First-principles data

Q: What does optB88-vdW on rev-vdW-DF2 geometries give for an ordered monolayer of the thiol C8H18S (R-SH → RS* + ½ H2, R = octyl) on bare Cu(100) (3.94 molecules per nm², 1 per cell) (remark: this kind of calculation missed its lab check; without the metal adatoms that real thiolates bind; such changes were mostly too negative; noisy by about 0.05 eV)?
A: The WF shift vs. uncoated substrate is -1.50 eV.